DFT results

LDA gives tetragonal InGe₂ (I4/mmm, No. 139) a calculated E_g of 0.00 eV.
PBEsol+SOC predicts that ZrFeH (Pmma) has a calculated E_g of 0.00 eV.
GW (G0W0 from r2SCAN) predicts that monoclinic C₁₀H₆B₂F₄N₄ (C2/m, No. 12) (at 6 GPa) has a calculated E_g of 6.03 eV.
MS1 predicts that monoclinic Ir₃Ag₄Cu (P2/m, No. 10) (remark: doubtful: it includes the strain energy of another functional's geometry) has a ΔE_f of 0.50 eV per atom.